First-principles data

Formula, Theory, Remark, Density of states N(E) averaged over approximately EF ± 0.2 eV [states/eV per atom]
PtSn4-type IrSn₄, PBE, doubtful, 0.407